Simulation summary

Calculations on InAl₂As₂Sb [Cm, monoclinic] with PET-OMAD-S (machine-learned potential) yield a Debye temperature derived from elastic moduli of 277.7 K.
Calculations on Ta₃Nb₂VAs₃P₃ [C2, monoclinic] (+4.5% uniaxial strain along [001]) with PET-OMat-S (machine-learned potential) yield a strain energy of 26.90 meV atom⁻¹ and a uniaxial stress σ (positive in tension) of 11.30 GPa.
Calculations on C₄H₄As₈ [P2₁/c, monoclinic] (at 4 GPa) with rVV10 yield a mean atomic volume of 15.6 A^3/atom.
Calculations on PbHg₃SSe₃ [P3m1, trigonal] with vdW-DF yield a mean atomic volume of 33.9 A^3/atom.
Calculations on Cd₂SO₄ [P2/c, monoclinic] with LDA (remark: doubtful: it includes the strain energy of another functional's geometry) yield a formation energy from the elements of -1.41 eV/atom.
With r²SCAN, we obtain for BaPd₂Ga intermetallic [R3̄m, rhombohedral] (remark: doubtful) a length of lattice vector c of 16.77 Å and a minimum first-shell distance around Ba of 3.293 Å.
With PET-MAD-S 1.6 (machine-learned potential), we obtain for TiNbRh6Pb4 [Cmmm] (remark: doubtful: it relaxed to a cell whose proportions differ from the given one's by over 8%) a formation energy from the elements of -0.23 eV/atom.
With PBEsol, we obtain for potassium sodium tantalum oxide (KNaTa₂O₆) [Amm2, orthorhombic] (at 7.5 GPa) a mean atomic volume of 12.1 A^3/atom.
Calculations on V2OH2F2 [C2/c] (+3.6% shear strain between [010] and [001]) with r2SCAN0 yield a largest atomic spin magnetic moment of 1.968 μB.
Calculations on Ti₂PdAuGa₄ intermetallic [Amm2, orthorhombic] (on the lattice of Sc2PdAuGa4) with r²SCAN yield an average distance from each atom to its closest neighbor of 2.592 Å and an average distance from the Ti site to its 17 nearest neighbors of 3.174 Å.
With r²SCAN, we obtain for dihafnium silicide [I4/mcm, tetragonal] (-3% uniaxial strain along [100]) a density of states within about 0.2 eV of the Fermi energy of 0.370 states/eV per atom, a strain energy of 13.00 meV atom⁻¹ and a uniaxial stress σ (positive in tension) of -7.426 GPa.
Calculations on Pt3AgCu4 [P2/m] with EAM (force field) yield a mean atomic volume of 13.1 A^3/atom.